Calculated properties

HfMoS2TeSe [Imm2] by DFT-HSE06 (remark: doubtful: it includes the strain energy of another functional's geometry) -> ΔH_mix relative to Hf2S2TeSe (Imm2) and Mo2S2TeSe (Imm2) 121.4 meV/atom